r2SCAN-L gives Ni<sub>4</sub>Au<sub>3</sub> [I4/mmm, no. 139] (spin-polarized, FM) a DOS near E<sub>F</sub> (about ±0.4 eV) of 0.965 states/eV per atom, a spin polarisation in the vicinity of the Fermi level of -58.92 % and a maximum spin magnetic moment on a single atom of 0.600 μB. PBEsol predicts that ordered Zn<sub>4</sub>Al<sub>0.5</sub>Ga<sub>0.5</sub> [C2/m, no. 12] ((001) in-plane biaxial strain of -1.5%) has a DOS near E<sub>F</sub> (about ±0.2 eV) of 0.304 states/eV per atom and a mean in-plane stress σ<sub>∥</sub> (positive = tensile) of -1.069 GPa.